* H/Si(111) (H-capped everywhere but the reacting site), band of the Si-H stretch of SiH bonded to three Si (one mode per cell) at the reacting site after the step SiH4(g) → SiH3* + H* (at two neighbouring top atoms (bare Si and bare Si)), 1.2 nm² supercell: PBEsol (remark: the product may have lower forms) average interatomic distance in the bonds that stretch 1.509 angstrom
* α-cristobalite SiO₂(101) surface with 4.9 single silanol groups per nm², band of the Hf-N stretch of NH bonded to Hf and N (mixed with the skeletal bend at NH bonded to Hf and N; one mode per cell) at the reacting site after the step O-HfCl3* + N2H4 → O-HfCl2(NHNH2)* + HCl (earlier: HfCl4 binds at O-H and loses Cl as HCl), 1.6 nm² supercell: rev-vdW-DF2 (remark: the product may have lower forms) average interatomic distance in the bonds that stretch 2.084 angstrom